DFT results

rhombohedral SnMg<sub>2</sub>GeO<sub>6</sub> [R3], ε_[1-100] = -0.8%, uniaxial by rigid-ion Morse (force field) → strain energy 0.557 meV per atom, uniaxial stress (tension positive) -2.100 GPa
orthorhombic Pd<sub>2</sub>Pt<sub>2</sub>Fe<sub>3</sub>Mn [Pmmm], ε_[100] = -1.2%, uniaxial by PBEsol → largest Mn–ligand distance in the first coordination shell 2.703 Å
orthorhombic TaBiPb<sub>2</sub>O<sub>6</sub> [Pmm2] by rev-vdW-DF2 → atomic volume 17.0 Å³/atom
orthorhombic AlCrNiO<sub>4</sub> [Imma] by PBE+U → atomic volume 10.2 Å³/atom